{"compound": "K2ZrI6", "space_group": "R-3", "method": "HSE06", "computed VBM–CBM gap [eV]": 2.7}